DFT results

ferroelectric orthorhombic HfO2, vacant Hf site (VHf), net spin moment: 1 μB for charge -1, 0 μB for charge -2 by HISS (remark: such values missed their lab check) -> emission width at 0 K (electron capture at charge -1) 0.64 eV, emission width at 0 K (hole capture at charge -2) 0.61 eV
the gas-phase dissociative ionization e⁻ + WF2 → WF + F⁺ + 2 e⁻ by r²SCAN-D4//ωB97X-D3(BJ) (remark: not checked against measurements; a ground state's spin is unsure) -> thermochemical threshold energy at 0 K 23.55 eV
amorphous InGaZnO4 of low density (4.75 g/cm³), In atom (with a share of the trapped electrons; neighbours O at 2.15, 2.22, 2.23 and 2.23 Å; nearest metal Ga at 2.71 Å; 5.23 Å from the defect) at an O vacancy holding one H (charge -1; as H on metal; the missing O was bonded to 2 Ga and 1 Zn; nearest metals Zn at 1.7 Å, Ga at 1.7 Å, Ga at 2.9 Å, Ga at 3.5 Å and In at 3.8 Å) by r²SCAN ΔSCF (remark: not checked against measurements; a learned potential made the glass; metals trap two of the electrons, and in HSE06 such forms are almost never as stable as charge +1; without the cell's charged background, about 0.2 eV higher per unit of positive charge) -> core-level In 3d binding-energy shift (relative to its element's mean in the defect-free film) -0.56 eV
adsorbate-free Si(100) with buckled Si-Si dimers in a p(2×2) arrangement, Cl atom (in ClMoO2; bonded to Mo) of the adsorbed product of the step MoO2Cl2 → MoO2Cl* + Cl*, adsorbate coverage of 0.85 per nm² by r²SCAN+rVV10 (remark: the product may have lower forms) -> bond length Cl-Mo 2.29 Å, height above the adsorbate-free surface's top heavy atom 1.4 Å
non-polar orthorhombic (Pbcn) HfO2 with Ca on 3.12% of the cation sites, compensating vacancies on 1.56% of the O sites and uncompensated vacancies on 1.56% of the O sites, stress-free, one quasi-random Hf31CaO62 cell by r²SCAN+rVV10 (remark: not checked against measurements) -> energy relative to the polar Pca21 phase 91.7 meV per formula unit
water molecule taken up intact or as two OH groups by an amorphous oxide of indium, gallium and zinc in the atomic ratio 1:1:4, at a site beside a void where it rests at charge 0 as two hydroxyls, with O bonded to Zn at 2.11 Å, In at 2.26 Å, and O bonded to Zn at 1.97 Å, Zn at 2.08 Å, Zn at 2.18 Å, Fermi level at the conduction band minimum, against water vapour by DD-PBE0 (remark: a learned potential made the glass; not checked against measurements, and a related check on crystals missed; without dispersion; one site in one model; includes a lasting rearrangement of the glass) -> formation energy (charge 0) -0.93 eV
gas-phase reaction CH3NHCH2CH2N(CH3)CH3 → CH3N(CH3)CHCH2 + CH3NH2 by transition-state theory on r²SCAN-D4//PBE0-D3(BJ) with Lindemann falloff (remark: the same calculation in ωB97M-V missed its lab check on main-group rates) -> log10 of the rate constant in s⁻¹ (300 °C, in 100 Pa of N2) -10.5
Al–F bond cleavage in adsorbed Al(CH3CH(CH2)CH3)F to give adsorbed Al(CH3CH(CH2)CH3) and F on Al/Ir-terminated IrAl(110) by harmonic transition-state theory on rev-vdW-DF2 (remark: this method missed its lab check on barriers) -> log10 of the forward rate constant in s⁻¹ (200 °C) 3.5, log10 of the forward rate constant in s⁻¹ (300 °C) 5.2, log10 of the forward rate constant in s⁻¹ (400 °C) 6.4, log10 of the backward rate constant in s⁻¹ (300 °C, per site at unit coverages) 12.0